crystal  symmetry  theory  remark  E$_f$ [eV per atom]
TaAgPtZn  I-4m2, tetragonal  HSE06 hybrid DFT  doubtful: it relaxed to a cell whose proportions differ from the given one's by over 8%  -0.2
ZrIrRhIn  I-4m2, tetragonal  rSCAN  -  -0.8
SrAl$_2$GaGe  Imm2, orthorhombic  optB86b-vdW  doubtful: it includes the strain energy of another functional's geometry  -0.3
RbAlAsH  P3m1, trigonal  PET-OMat-S (machine-learned potential)  -  -0.5